Ba$_2$CaO$_3$ (barium calcium oxide) (Immm) / TPSS / calculated band gap E$_g$: 2.2 eV
VSnS$_4$ (vanadium tin sulfide) (P2/c) / PBEsol+DMFT / calculated band gap E$_g$: 0.0 eV
BaZnTiSe4, (100) film, about 12 Å thick (on the ordered crystal's own axes), with S for the outermost Se / HSE / calculated band gap E$_g$: 2.7 eV
Ta-Nb-W compound TaNbW$_2$ (Fm$\bar{3}$m), (110)-oriented surface, 4.5 Å slab / GGA-PBEsol / calculated band gap E$_g$: 0.0 eV